First-principles data

Formula  Symmetry  Theory  Result
Mn-Au-Zn compound MnAuZn  No. 107  r2SCAN  calculated band gap 0.00 eV
Ba-Sr-Ca-Au compound BaSrCa2Au  No. 123  r2SCAN  nearest neighbours (Ca–Au) 2.98 Å; nearest neighbours (Ba–Au) 3.15 Å; nearest neighbours (Ba–Sr) 4.21 Å
ScRuRh2B  P4/mmm  r2SCAN  nearest neighbours (Rh–B) 2.04 Å; nearest neighbours (Ru–B) 2.06 Å; nearest neighbours (Sc–Ru) 2.88 Å
Sc-Mg-Ag compound ScMg14Ag  No. 123  r2SCAN  width of hyperbolic range 0.00 eV; mean interband ε2 from 800 to 2500 nm 80
PoSe2Sr3  No. 164  r²SCAN shifted to the HSE06 gap with spin–orbit coupling  refractive index at 589 nm (across c) 2.60; refractive index at 589 nm (along c) 2.57
platinic sulfate  No. 12  r²SCAN+rVV10  hole mass (at 6° from c) 2.1 m_e; hole mass (at 6° from the normal to the bc plane) 20 m_e; hole mass (along b) 36 m_e
SrLaFe2O6 (strontium lanthanum iron oxide)  No. 155  r²SCAN+U  colour CIELAB (L*) 47; colour CIELAB (a*) 0.00; colour CIELAB (b*) -10; colour CIELAB (C*) 10
V-Pd-Ag compound VPd6Ag  No. 123  r2SCAN  mean Bader basin volume (V) 9.9 Å³; mean Bader basin volume (Pd) 15.8 Å³; mean Bader basin volume (Ag) 15.1 Å³